Relaxed structures from a DFT study of a Si dangling bond (backed by three Si) near the interface of Al2O3 on Si(001)

They can include metastable forms and reference structures, such as a clean host or a free molecule. Learned potentials proposed many of the starting structures, and made any amorphous part.

A reaction's end (Al54ClH4O93Si104, net moment 1 μB), relaxed in r2SCAN:
256
Lattice="10.8885 0 0 0 10.8885 0 0.0498 0.3116 31.9149" pbc="T T T"
O 1.449 4.239 0.049
O 4.027 7.109 0.117
Si 0.234 5.296 0.519
Si 5.09 5.928 0.531
Si 5.955 10.48 0.518
Si 8.374 2.597 0.55
Si 10.699 0.452 0.68
Si 2.56 3.186 0.704
Si 3.028 8.264 0.722
Si 7.662 8.803 0.738
Si 6.858 1.368 1.847
Si 1.37 6.967 1.807
Si 9.556 4.184 1.879
Si 6.774 6.967 1.876
Si 9.492 9.712 1.889
Si 1.425 1.554 1.97
Si 4.094 4.351 1.989
Si 4.283 9.694 2.017
Si 5.506 2.858 3.163
Si 8.198 5.598 3.181
Si 0.024 8.319 3.178
Si 2.824 0.166 3.255
Si 10.883 2.867 3.324
Si 2.693 5.668 3.315
Si 8.188 0.148 3.351
Si 5.517 8.285 3.392
Si 4.148 1.55 4.609
Si 6.846 4.226 4.56
Si 1.371 4.255 4.649
Si 9.549 6.969 4.574
Si 1.401 9.68 4.564
Si 9.554 1.51 4.686
Si 4.085 6.966 4.686
Si 6.869 9.654 4.717
Si 0.057 0.135 5.972
Si 5.479 0.17 6
Si 2.761 2.886 5.974
Si 8.183 2.897 5.989
Si 0.012 5.621 5.981
Si 5.48 5.572 5.959
Si 2.733 8.345 5.994
Si 8.235 8.294 6.023
Si 1.403 1.507 7.338
Si 4.123 4.236 7.334
Si 9.551 4.253 7.348
Si 6.837 6.931 7.344
Si 6.841 1.528 7.365
Si 1.387 6.972 7.352
Si 4.103 9.692 7.352
Si 9.597 9.677 7.351
Si 2.745 0.149 8.717
Si 8.227 0.153 8.7
Si 0.026 2.869 8.693
Si 5.469 2.892 8.707
Si 2.769 5.599 8.69
Si 8.199 5.596 8.721
Si 0.046 8.332 8.721
Si 5.475 8.314 8.694
Si 4.113 1.517 10.044
Si 1.396 4.237 10.038
Si 6.859 9.673 10.047
Si 9.565 1.512 10.095
Si 6.842 4.234 10.076
Si 4.128 6.946 10.075
Si 9.558 6.987 10.06
Si 1.389 9.681 10.102
Si 5.514 0.182 11.372
Si 2.737 2.854 11.393
Si 8.171 2.861 11.448
Si 0.036 5.619 11.377
Si 5.529 5.616 11.449
Si 2.755 8.298 11.429
Si 8.203 8.325 11.447
Si 0.023 0.144 11.483
Si 4.155 4.18 12.7
Si 9.534 4.294 12.717
Si 4.177 9.69 12.681
Si 1.398 1.523 12.816
Si 6.825 1.484 12.845
Si 1.374 6.936 12.791
Si 6.897 6.969 12.863
Si 9.515 9.684 12.861
Si 2.816 5.521 14.015
Si 10.838 2.944 14.065
Si 5.522 8.425 14.11
Si 2.847 10.992 14.068
Si 5.442 2.863 14.173
Si 8.266 5.573 14.238
Si 10.871 8.277 14.178
Si 8.144 0.148 14.286
Si 4.141 6.975 15.266
Si 1.438 4.192 15.373
Si 1.428 9.678 15.379
Si 9.493 1.66 15.529
Si 6.817 4.196 15.544
Si 4.095 1.471 15.566
Si 9.592 6.941 15.696
Si 6.76 9.681 15.728
Si 0.452 0.608 16.427
Si 2.157 2.284 16.578
Si 2.667 8.141 16.625
Si 5.676 5.904 16.652
Si 0.515 5.806 16.767
Si 7.948 2.73 17.048
Si 7.966 8.096 17.038
Si 5.587 0.43 17.103
O 1.568 7.019 17.173
O 6.844 6.899 17.299
O 6.961 1.384 17.515
H 4.875 5.364 17.767
O 3.602 8.723 17.794
H 0.136 0.318 17.853
O 2.209 2.355 18.241
O 0.432 5.034 18.21
O 8.514 8.751 18.404
O 8.285 3.354 18.475
O 5.19 0.372 18.739
Al 1.623 0.854 19.289
Al 1.078 3.629 19.251
O 1.516 10.029 19.271
Al 7.027 0.888 19.414
Al 3.75 8.271 19.454
O 8.789 0.613 19.601
O 2.522 4.676 19.578
O 5.452 7.628 19.586
O 0.351 2.055 19.677
Al 1.181 6.052 19.749
O 5.444 4.701 19.819
O 7.939 5.625 19.855
Al 8.655 9.64 19.938
Al 6.277 6.167 20.019
O 2.267 7.477 20
Al 7.632 3.786 20.146
O 10.709 7.209 20.088
O 6.588 2.297 20.317
Al 0.875 8.784 20.35
O 6.914 10.168 20.324
Al 4.445 0.202 20.428
O 2.901 1.048 20.514
Al 9.839 1.607 20.625
Al 3.925 4.431 20.564
O 0.308 4.681 20.582
Al 9.139 6.64 20.701
O 4.296 9.394 20.712
O 10.188 9.633 20.797
Al 6.042 8.704 20.98
O 8.099 8.115 21.089
O 9.081 3.14 21.156
O 4.151 3.039 21.62
O 6.12 6.634 21.772
O 5.237 0.733 21.931
O 10.631 0.936 22.037
O 6.942 4.064 22.048
O 3.425 5.5 21.992
Al 2.834 1.911 22.061
Al 5.864 2.504 22.066
Al 10.455 4.444 22.146
O 1.399 9.218 22.103
O 9.102 5.696 22.228
O 1.546 3.117 22.377
Al 10.661 10.039 22.51
Al 4.67 6.469 22.744
O 6.24 9.141 22.744
O 7.383 1.674 22.903
Al 8.229 8.449 22.894
Al 6.689 10.934 22.908
Al 8.344 3.123 22.965
Al 2.194 4.649 22.971
O 0.739 5.609 23.057
Al 7.242 5.58 23.096
O 10.019 8.306 23.174
O 8.379 10.226 23.24
O 2.198 0.892 23.33
O 4.003 7.967 23.255
O 10.089 3.173 23.439
Al 2.45 8.775 23.4
Al 0.448 1.812 23.505
O 5.309 2.735 23.962
O 5.507 5.572 23.975
Al 0.037 6.996 23.951
O 7.675 7.15 23.956
O 10.776 10.824 24.239
O 7.971 4.349 24.3
Al 5.005 9.18 24.274
O 3.014 4.136 24.422
O 5.76 10.832 24.503
O 1.49 7.846 24.567
Al 4.774 4.21 24.707
O 3.228 9.761 24.717
Al 9.159 10.493 24.829
Al 2.17 0.448 25.083
Al 5.094 1.427 25.086
O 1.06 2.062 25.289
O 10.266 6.166 25.358
Al 8.889 5.063 25.586
Al 7.42 7.68 25.65
O 5.728 8.289 25.639
O 3.466 1.58 25.697
O 8.577 9.053 25.681
Al 2.332 3.169 25.849
O 8.582 0.616 26.18
Al 2.037 8.442 26.188
O 7.723 6.081 26.432
O 1.469 10.224 26.428
O 4.51 4.345 26.484
O 1.86 4.913 26.545
O 5.893 2.024 26.558
O 9.891 4.221 26.801
O 3.5 7.434 26.752
Al 0.287 5.753 26.925
Al 3.4 5.702 27.058
Al 7.371 1.371 27.165
O 0.844 7.522 27.174
Al 8.254 9.752 27.35
Al 5.209 8.105 27.411
O 7.284 8.276 27.635
O 2.756 2.89 27.736
Al 4.747 2.866 27.679
Al 0.435 10.856 27.728
O 9.967 9.715 27.938
Al 9.694 2.969 27.972
O 7.981 2.649 28.162
Al 7.639 6.582 28.159
O 7.062 10.883 28.197
O 10.65 1.52 28.308
O 5.686 6.546 28.267
O 9.498 6.837 28.443
O 4.71 9.415 28.386
Al 10.672 8.123 28.465
O 0.547 5.208 28.685
O 4.451 1.348 28.773
O 3.341 5.275 28.842
Al 2.72 1.534 28.947
Al 1.935 4.182 28.873
O 1.812 10.935 28.934
O 5.628 3.777 28.956
Al 5.475 10.746 29.126
O 7.986 5.229 29.293
Al 5.026 5.402 29.413
Al 7.315 3.637 29.521
Al 9.839 5.395 29.599
O 9.912 3.5 29.668
O 1.659 2.681 29.895
O 0.599 8.563 29.87
H 8.626 0.554 30.125
Al 10.855 2.061 30.162
Al 1.405 9.937 30.372
Cl 8.134 8.592 30.666
O 5.697 10.936 30.854
O 0.394 0.428 31.033
O 5.517 5.557 31.043
O 7.55 3.169 31.152
O 10.306 6.002 31.152
H 3.428 2.87 31.545
O 2.615 9.633 31.515
O 9.812 2.02 31.91

A reaction's end (Al54ClH4O93Si104, net moment 1 μB), relaxed in r2SCAN:
256
Lattice="10.8885 0 0 0 10.8885 0 0.0498 0.3116 31.9149" pbc="T T T"
O 4.025 7.071 0.103
Si 8.35 2.574 0.537
Si 0.276 5.322 0.515
Si 5.095 5.902 0.546
Si 5.94 10.49 0.52
Si 10.649 0.439 0.711
Si 2.556 3.189 0.689
Si 3.03 8.217 0.729
Si 7.638 8.821 0.754
Si 9.545 4.192 1.812
Si 6.847 1.366 1.852
Si 1.402 1.557 1.94
Si 1.38 6.954 1.853
Si 6.766 6.968 1.874
Si 9.476 9.705 1.901
Si 4.082 4.337 1.996
Si 4.258 9.697 1.996
Si 2.8 0.172 3.233
Si 5.484 2.843 3.165
Si 8.198 5.595 3.154
Si 10.892 8.307 3.186
Si 8.17 0.139 3.349
Si 10.87 2.878 3.279
Si 2.696 5.647 3.342
Si 5.495 8.288 3.381
Si 6.84 4.223 4.543
Si 4.124 1.54 4.614
Si 9.533 6.954 4.581
Si 1.386 9.684 4.555
Si 9.542 1.521 4.664
Si 1.346 4.243 4.656
Si 4.079 6.968 4.695
Si 6.844 9.654 4.722
Si 0.038 0.144 5.961
Si 5.452 0.165 6.007
Si 2.742 2.874 5.978
Si 8.173 2.892 5.981
Si 5.476 5.568 5.954
Si 10.881 5.616 5.99
Si 2.714 8.346 5.99
Si 8.215 8.284 6.019
Si 1.385 1.501 7.339
Si 4.11 4.231 7.324
Si 9.535 4.242 7.35
Si 6.825 6.925 7.345
Si 1.37 6.971 7.348
Si 9.579 9.677 7.338
Si 6.827 1.525 7.356
Si 4.08 9.689 7.355
Si 2.727 0.144 8.72
Si 8.211 0.15 8.694
Si 5.454 2.887 8.701
Si 10.895 2.859 8.695
Si 2.756 5.596 8.683
Si 8.186 5.591 8.722
Si 0.027 8.332 8.714
Si 5.456 8.306 8.692
Si 4.098 1.514 10.044
Si 1.381 4.232 10.036
Si 6.843 9.668 10.044
Si 9.547 1.504 10.1
Si 6.826 4.228 10.077
Si 4.112 6.939 10.077
Si 9.544 6.985 10.059
Si 1.369 9.677 10.105
Si 5.499 0.178 11.37
Si 2.723 2.85 11.391
Si 8.155 2.855 11.448
Si 0.023 5.615 11.375
Si 5.513 5.611 11.449
Si 2.737 8.292 11.428
Si 8.187 8.321 11.444
Si 10.893 0.138 11.486
Si 4.14 4.175 12.701
Si 9.52 4.29 12.716
Si 4.161 9.685 12.679
Si 1.384 1.519 12.815
Si 6.811 1.479 12.844
Si 1.358 6.932 12.791
Si 6.882 6.964 12.861
Si 9.498 9.677 12.862
Si 2.801 5.518 14.016
Si 10.824 2.942 14.066
Si 5.505 8.419 14.11
Si 2.833 10.986 14.069
Si 5.429 2.858 14.173
Si 8.252 5.57 14.239
Si 10.854 8.272 14.181
Si 8.131 0.144 14.289
Si 4.127 6.97 15.27
Si 1.424 4.191 15.376
Si 1.414 9.67 15.383
Si 9.482 1.657 15.533
Si 6.803 4.193 15.546
Si 4.084 1.466 15.565
Si 9.576 6.936 15.704
Si 6.747 9.673 15.728
Si 0.445 0.607 16.428
Si 2.148 2.283 16.575
Si 2.652 8.134 16.63
Si 5.661 5.9 16.657
Si 0.502 5.802 16.774
Si 7.936 2.73 17.047
Si 7.947 8.09 17.045
Si 5.577 0.424 17.098
O 1.557 7.013 17.196
O 6.825 6.894 17.325
O 6.949 1.381 17.521
H 4.858 5.362 17.772
O 3.585 8.72 17.803
H 0.14 0.328 17.861
O 2.2 2.354 18.243
O 0.42 5.031 18.224
O 8.489 8.747 18.418
O 8.264 3.346 18.484
O 5.187 0.368 18.745
Al 1.083 3.625 19.246
Al 1.61 0.853 19.28
O 1.506 10.027 19.287
Al 7.015 0.892 19.407
Al 3.73 8.276 19.46
O 8.778 0.614 19.607
O 2.528 4.677 19.572
O 5.431 7.626 19.607
O 0.345 2.058 19.686
Al 1.175 6.049 19.742
O 5.457 4.69 19.835
O 7.933 5.624 19.862
Al 8.641 9.645 19.94
Al 6.272 6.17 20.017
O 2.255 7.476 20.018
Al 7.609 3.788 20.143
O 10.698 7.204 20.094
O 6.578 2.29 20.333
Al 4.436 0.205 20.422
Al 0.86 8.779 20.351
O 6.904 10.18 20.35
O 2.892 1.048 20.511
Al 9.829 1.615 20.623
Al 3.925 4.426 20.562
O 0.329 4.673 20.601
Al 9.125 6.647 20.7
O 4.281 9.399 20.719
O 10.171 9.626 20.806
Al 6.024 8.713 20.982
O 8.08 8.116 21.096
O 9.07 3.149 21.163
O 4.142 3.041 21.631
O 6.116 6.618 21.784
O 5.211 0.735 21.943
O 10.617 0.935 22.038
O 3.414 5.496 21.993
Al 2.839 1.891 22.066
Al 5.854 2.501 22.072
O 6.932 4.058 22.067
Al 10.43 4.443 22.141
O 1.384 9.22 22.109
O 9.092 5.707 22.235
O 1.541 3.083 22.398
Al 10.652 10.041 22.511
Al 4.658 6.465 22.744
O 6.219 9.133 22.752
O 7.372 1.666 22.916
Al 8.216 8.444 22.894
Al 6.666 10.93 22.906
Al 8.329 3.119 22.973
Al 2.179 4.633 22.959
O 0.723 5.591 23.072
Al 7.229 5.582 23.099
O 10.006 8.312 23.182
O 2.21 0.861 23.34
O 3.992 7.967 23.261
O 8.346 10.215 23.268
O 10.075 3.172 23.445
Al 2.437 8.771 23.396
Al 0.437 1.815 23.498
Al 10.913 6.992 23.941
O 5.308 2.732 23.978
O 5.491 5.578 23.99
O 7.67 7.152 23.972
O 10.752 10.834 24.242
O 7.965 4.355 24.312
Al 5.003 9.165 24.281
O 3.008 4.119 24.409
O 5.731 10.825 24.507
O 1.477 7.839 24.56
Al 4.76 4.208 24.705
O 3.201 9.715 24.779
Al 9.144 10.486 24.837
Al 2.167 0.462 25.09
Al 5.093 1.427 25.101
O 1.058 2.061 25.293
O 10.255 6.19 25.37
Al 8.88 5.077 25.593
O 3.465 1.583 25.721
Al 7.424 7.683 25.662
O 5.733 8.291 25.652
O 8.599 9.046 25.72
Al 2.324 3.182 25.847
Al 2.078 8.481 26.143
O 8.573 0.596 26.217
O 1.438 10.256 26.421
O 4.48 4.33 26.487
O 1.86 4.936 26.496
O 7.718 6.089 26.456
O 5.891 2.023 26.577
O 9.898 4.24 26.805
O 3.502 7.432 26.758
Al 0.305 5.746 26.9
Al 3.385 5.698 27.059
Al 7.373 1.394 27.197
O 0.872 7.558 27.168
Al 5.198 8.107 27.418
Al 8.225 9.782 27.365
Al 4.718 2.856 27.681
O 7.28 8.291 27.659
Al 0.394 10.927 27.68
O 2.703 2.892 27.751
Al 9.694 3.019 28.005
O 9.969 9.752 27.976
O 7.986 2.684 28.178
Al 7.614 6.593 28.181
O 7.057 10.908 28.229
O 10.616 1.549 28.335
O 5.677 6.55 28.286
Al 10.613 8.143 28.336
O 9.496 6.846 28.435
O 4.696 9.428 28.373
O 0.567 5.225 28.667
O 4.406 1.337 28.763
O 3.322 5.274 28.849
Al 2.677 1.502 28.939
O 5.609 3.784 28.944
Al 1.927 4.167 28.942
O 1.747 10.876 28.928
Al 5.46 10.75 29.137
O 8 5.252 29.325
Al 5.004 5.404 29.429
Al 7.286 3.665 29.531
Al 9.861 5.423 29.605
O 9.943 3.556 29.696
O 1.64 2.637 29.918
O 0.467 8.487 29.924
Al 10.823 2.073 30.214
Al 1.349 9.959 30.4
H 0.276 7.728 30.544
Cl 8.124 8.619 30.652
O 5.657 10.944 30.856
O 0.338 0.39 31.029
O 5.525 5.532 31.047
O 7.531 3.138 31.128
O 10.499 6.201 31.067
O 2.564 9.472 31.433
H 3.436 2.904 31.518
O 9.773 1.986 31.834
O 1.507 4.561 31.899

A reaction's end (Al54ClH4O93Si104, net moment 1 μB), relaxed in r2SCAN under constraints:
256
Lattice="10.8885 0 0 0 10.8885 0 0.0498 0.3116 31.9149" pbc="T T T"
O 1.456 4.236 0.024
O 4.029 7.065 0.122
Si 8.347 2.571 0.537
Si 0.272 5.316 0.513
Si 5.112 5.897 0.533
Si 5.96 10.461 0.508
Si 10.668 0.424 0.711
Si 2.567 3.184 0.709
Si 3.029 8.208 0.737
Si 7.648 8.841 0.853
Si 6.841 1.354 1.848
Si 9.542 4.194 1.819
Si 1.379 6.948 1.863
Si 6.769 6.965 1.875
Si 9.488 9.706 1.94
Si 1.409 1.555 1.96
Si 4.095 4.346 2.004
Si 4.267 9.692 1.992
Si 2.809 0.159 3.243
Si 5.501 2.847 3.169
Si 8.193 5.594 3.165
Si 0.023 8.316 3.211
Si 10.868 2.883 3.297
Si 8.18 0.155 3.36
Si 2.704 5.649 3.351
Si 5.497 8.276 3.376
Si 4.135 1.54 4.607
Si 6.841 4.228 4.557
Si 9.534 6.958 4.579
Si 1.395 9.688 4.577
Si 9.537 1.54 4.686
Si 1.353 4.246 4.656
Si 4.075 6.979 4.706
Si 6.848 9.652 4.703
Si 0.041 0.153 5.968
Si 5.468 0.164 6.001
Si 2.747 2.877 5.975
Si 8.173 2.914 6.002
Si 5.475 5.577 5.96
Si 10.888 5.619 5.989
Si 8.215 8.296 6.016
Si 2.717 8.352 6.011
Si 1.39 1.509 7.345
Si 4.111 4.238 7.328
Si 9.579 9.685 7.341
Si 6.827 1.532 7.363
Si 9.536 4.262 7.362
Si 6.827 6.935 7.35
Si 1.369 6.978 7.359
Si 4.091 9.698 7.362
Si 2.732 0.153 8.725
Si 8.212 0.157 8.698
Si 0.013 2.874 8.699
Si 5.455 2.896 8.706
Si 2.757 5.602 8.689
Si 8.187 5.607 8.733
Si 0.026 8.342 8.722
Si 5.464 8.317 8.7
Si 4.1 1.524 10.049
Si 1.384 4.242 10.041
Si 9.551 1.515 10.097
Si 6.827 4.239 10.079
Si 4.115 6.949 10.077
Si 9.543 6.999 10.068
Si 1.373 9.686 10.105
Si 6.847 9.679 10.05
Si 5.501 0.188 11.376
Si 2.725 2.86 11.397
Si 8.158 2.865 11.45
Si 0.024 5.627 11.38
Si 2.74 8.301 11.431
Si 10.897 0.149 11.487
Si 5.515 5.621 11.453
Si 8.189 8.334 11.454
Si 4.142 4.186 12.706
Si 9.521 4.3 12.719
Si 4.163 9.694 12.682
Si 1.385 1.529 12.819
Si 6.813 1.491 12.849
Si 1.361 6.942 12.795
Si 6.883 6.975 12.867
Si 9.502 9.691 12.867
Si 2.802 5.527 14.021
Si 10.825 2.952 14.069
Si 5.507 8.43 14.114
Si 2.834 10.997 14.071
Si 5.43 2.87 14.177
Si 8.253 5.579 14.241
Si 10.858 8.283 14.183
Si 8.132 0.156 14.291
Si 4.128 6.98 15.272
Si 1.425 4.199 15.379
Si 1.416 9.683 15.384
Si 9.482 1.669 15.533
Si 6.805 4.203 15.549
Si 4.083 1.477 15.567
Si 9.579 6.946 15.701
Si 6.747 9.688 15.73
Si 0.441 0.615 16.43
Si 2.146 2.289 16.581
Si 2.654 8.146 16.63
Si 5.663 5.91 16.659
Si 0.502 5.811 16.776
Si 7.952 8.103 17.04
Si 5.577 0.439 17.104
Si 7.939 2.739 17.052
O 1.555 7.025 17.182
O 6.83 6.907 17.304
O 6.951 1.392 17.518
H 4.864 5.37 17.776
O 3.59 8.726 17.8
H 0.125 0.326 17.857
O 2.201 2.36 18.244
O 0.419 5.04 18.221
O 8.501 8.758 18.407
O 8.274 3.359 18.482
O 5.18 0.385 18.741
Al 1.61 0.86 19.291
Al 1.073 3.634 19.254
O 1.501 10.036 19.273
Al 7.017 0.898 19.414
Al 3.737 8.275 19.459
O 8.778 0.621 19.605
O 2.518 4.683 19.578
O 5.438 7.626 19.6
O 0.339 2.064 19.676
O 5.438 4.701 19.832
Al 1.171 6.055 19.756
O 7.929 5.628 19.863
Al 8.641 9.647 19.938
Al 6.267 6.169 20.035
O 2.254 7.483 20.006
O 10.696 7.21 20.093
Al 7.624 3.792 20.154
O 6.583 2.303 20.328
Al 0.86 8.788 20.347
O 6.903 10.177 20.325
Al 4.434 0.212 20.425
O 2.889 1.054 20.516
Al 9.829 1.618 20.626
Al 3.915 4.434 20.57
O 0.312 4.682 20.598
Al 9.125 6.648 20.708
O 4.286 9.405 20.708
O 10.172 9.633 20.796
Al 6.029 8.715 20.978
O 8.081 8.12 21.094
O 9.072 3.15 21.165
O 4.143 3.043 21.628
O 6.11 6.628 21.788
O 5.226 0.74 21.932
O 10.63 0.937 22.028
O 3.407 5.501 21.998
Al 2.831 1.909 22.067
Al 5.856 2.51 22.074
O 6.935 4.066 22.068
O 1.383 9.229 22.1
Al 10.433 4.446 22.151
O 9.089 5.702 22.234
O 1.537 3.104 22.39
Al 10.647 10.042 22.505
O 6.223 9.144 22.741
Al 4.653 6.471 22.751
O 7.373 1.675 22.919
Al 8.217 8.445 22.901
Al 6.672 10.937 22.907
Al 8.33 3.128 22.987
Al 2.172 4.648 22.972
O 0.715 5.602 23.077
Al 7.229 5.583 23.116
O 3.98 7.979 23.232
O 10.009 8.309 23.174
O 8.358 10.225 23.241
O 2.208 0.879 23.336
O 10.076 3.167 23.444
Al 2.426 8.774 23.395
Al 0.435 1.81 23.504
O 5.301 2.739 23.973
O 5.486 5.575 23.989
Al 10.902 6.993 23.967
O 7.67 7.149 23.972
O 10.754 10.845 24.231
O 7.97 4.361 24.324
Al 4.994 9.174 24.258
O 2.997 4.133 24.419
O 5.734 10.831 24.499
O 1.471 7.849 24.565
Al 4.752 4.211 24.712
O 3.202 9.729 24.757
Al 9.147 10.492 24.821
Al 2.179 0.47 25.086
Al 5.097 1.432 25.097
O 1.059 2.062 25.294
O 10.246 6.192 25.393
Al 8.86 5.085 25.634
O 5.703 8.269 25.596
O 3.471 1.589 25.717
Al 7.413 7.677 25.672
O 8.62 9.044 25.678
Al 2.31 3.196 25.857
Al 2.083 8.479 26.15
O 8.57 0.593 26.204
O 1.451 10.264 26.413
O 4.461 4.322 26.491
O 1.829 4.935 26.526
O 7.698 6.086 26.491
O 5.899 2.026 26.571
O 3.504 7.422 26.741
O 9.89 4.218 26.818
Al 0.253 5.771 26.967
Al 3.363 5.697 27.061
Al 7.372 1.383 27.194
O 0.904 7.581 27.2
Al 8.221 9.776 27.329
Al 5.205 8.1 27.38
O 7.241 8.296 27.511
Al 4.722 2.848 27.679
Al 0.396 10.911 27.667
O 2.706 2.866 27.752
Al 9.696 3.001 28.015
O 9.963 9.744 27.956
O 7.994 2.646 28.197
O 7.062 10.891 28.218
O 10.634 1.534 28.339
O 5.671 6.564 28.29
Al 7.62 6.661 28.258
O 9.601 6.734 28.288
Al 10.595 8.137 28.336
O 4.69 9.423 28.338
O 0.587 5.173 28.708
O 4.42 1.319 28.761
O 3.329 5.257 28.849
Al 2.691 1.47 28.932
O 5.618 3.776 28.939
Al 1.951 4.133 28.931
O 1.743 10.849 28.931
Al 5.474 10.719 29.125
O 8.04 5.216 29.294
Al 5.015 5.403 29.412
Al 7.295 3.656 29.521
Al 9.871 5.389 29.594
O 9.948 3.515 29.721
O 1.669 2.607 29.932
O 0.406 8.483 29.946
Al 10.849 2.053 30.205
Cl 7.876 8.137 30.227
Al 1.332 9.931 30.392
H 0.214 7.717 30.558
O 5.656 10.923 30.854
O 0.341 0.377 31.04
O 5.503 5.499 31.046
O 7.534 3.139 31.133
O 10.499 6.182 31.066
O 2.529 9.453 31.453
H 3.445 2.884 31.55
O 9.774 1.966 31.888
